crystal  space group  theory  result
cubic Laves phase EuPd2  -  r²SCAN  modulus of elasticity in shear 39.0 GPa; tensile modulus 104 GPa; Poisson's coefficient ν 0.33; crystal density 10.4 g/cm^3; hydrostatic bulk modulus 103 GPa; A^U 0.36
SrPb2SnBr8  No. 10  r²SCAN shifted to the HSE06 gap with spin–orbit coupling  calculated absorption onset relative to the band gap 0.31 eV; direct-transition absorption onset at α = 10 × 10⁴ cm⁻¹ 3.23 eV; α_dir(589 nm) 0.00 per μm; ideal solar cell efficiency η (thickness L = 0.5 μm, direct absorption) 6.1 %
Sr4Pd2Ag5  No. 10  r²SCAN  perceptual lightness L* 77; CIELAB a* -2; colour coordinate b* 5; CIELAB chroma C* 6
BaGeO3  P-1  r²SCAN  hole mass 6° off the a-axis 3.6 m_e; m*h (15° off [011]) 16 m_e; m*h (5° off [01−1]) 37 m_e
Y5ScAl6  No. 71  r²SCAN  heat of formation -0.43 eV/atom
Ti2PdC  No. 166  r²SCAN  unscreened intraband plasma energy 3.81 eV; minimum Drude plasma frequency over polarization directions 2.88 eV; first (lowest) plasmon energy 10.73 eV; solar absorptance of an opaque sample 46 %; luminous transmittance of a 10 nm thick film 31 %; hyperbolic bandwidth 0.00 eV
V2Cu3Ga8  No. 220  r²SCAN  heat of formation -0.22 eV/atom
KAg2Hg2F7  No. 44  r²SCAN  cell volume per atom 16.9 Å^3/atom
Y4SbPSe2  P2/m  r²SCAN+rVV10  DOS at EF with SOC 0.37 per eV per atom
Cr2AlB6  No. 191  r²SCAN  cell volume per atom 7.9 Å^3/atom
V2MoMn3B4  Amm2  r²SCAN  cell volume per atom 9.7 Å^3/atom
V3Rh2  No. 139  r²SCAN  perceptual lightness L* 84; CIELAB a* 1; colour coordinate b* 2; CIELAB chroma C* 2
Rb3TlNp2Te6  No. 12  r²SCAN+rVV10  electric field gradient Vzz at Tl -1.66 ×10²¹ V/m²; electric field gradient asymmetry η at the thallium nucleus 0.59
SrLaBi  No. 139  r²SCAN+rVV10  ⟨q_Bader⟩(Sr) 1.34 e; ⟨q_Bader⟩(La) 0.56 e; ⟨q_Bader⟩(Bi) -1.90 e
Ca2Zn6Sn3  No. 189  r²SCAN  bulk modulus B 54 GPa
CsRhTeO6  P312  r²SCAN shifted to the HSE06 gap  calculated absorption onset relative to the band gap 0.10 eV; direct-transition absorption onset at α = 10 × 10⁴ cm⁻¹ 1.94 eV; α_dir(589 nm) 10 per μm; ideal solar cell efficiency η (thickness L = 0.5 μm, direct absorption) 23.5 %